Simulation summary

When a two-dimensional structure of W3MoS7Te [No. 8] (1-layer slab) is calculated with r2SCAN+D3(BJ) (remark: doubtful), the VBM depth below vacuum is 5.45 eV.
When C incorporated on the N sublattice in AlN (C doping level: 4.17%) is calculated with PBEsol, the lattice parameter a is 3.129 Å, the c is 4.971 Å, the average of the 4 shortest interatomic distances from the doping site is 1.958 Å and the volume change per atom is 0.720 %.
When the (1 0 0) surface plane of Hf2CSi [No. 31] (film 9.6 angstroms in thickness) is calculated with r2SCAN, the work function Φ is 4.10 eV.
We ran r2SCAN+rVV10 on BaPbTi2O6 [No. 44] and found that its average volume per atom is 12.6 A^3/atom.
We ran r2SCAN on the (10-10) surface plane of Nb2AlC MAX phase [No. 194] (film 13.4 angstroms in thickness) and found that its E_surf is 2.98 J m⁻².
When a two-dimensional structure of YCI [No. 12] (1-layer slab) is calculated with PBE+D3(BJ), the energy of cleavage is 0.28 J m⁻².
When SrPdPt [Imma] is calculated with r2SCAN+rVV10 (remark: doubtful: it includes the strain energy of another functional's geometry), the ΔHf is -0.81 eV atom⁻¹.
We ran PBE on the (0001) surface plane of hexagonal La2O3 [No. 164] (film 12.4 angstroms in thickness) and found that its calculated Eg is 4.02 eV. Experimentally, bulk La2O3 (P-3m1) has a band gap of 6.0 eV (approximate).
When a neutral Ta vacancy defect (12-fold site) in Ta3V3B4 [No. 10] (supercell of 30 atoms) is calculated with PBEsol, the N(E) within ~0.4 eV of EF is 0.455 states/eV per atom.
When Ta3NbV2N6 [P321] is calculated with vdW-DF-cx (remark: doubtful), the N(E) within ~0.4 eV of EF is 0.208 states/eV per atom.
When the (1 1 0) surface plane of LiH [No. 225] (film 9.9 angstroms in thickness) is calculated with PBE+D3, the VBM depth below vacuum is 4.23 eV.
When the (001) surface of HfGe2 [Cmcm] (3.8 Å film) is calculated with PBEsol, the work function Φ is 4.45 eV.
We ran PBE+D3(BJ) on a sheet of MgGeBr6 [R3] (1 layer) (remark: doubtful) and found that its hole effective mass (harmonic mean over directions) is 0.962 m0.
When Ga5AlP6 [No. 6] is calculated with PBE+D2 (remark: doubtful: it includes the strain energy of another functional's geometry), the ΔHf is -0.46 eV atom⁻¹.
We ran PBEsol on TiRuNb2O8 [No. 21] (remark: doubtful: the cell and its end members may not have kept one structure) and found that its ΔE_mix vs. I-4m2 TiNbO4 and I-4m2 RuNbO4 is -50.84 meV per atom.
We ran PBE+D3(BJ) on a neutral S vacancy defect in TaWSSe3 [No. 156] (supercell of 24 atoms) and found that its mean outward displacement of first-shell atoms from the defect site is -0.087 Å and its max. displacement of host atoms is 0.110 Å.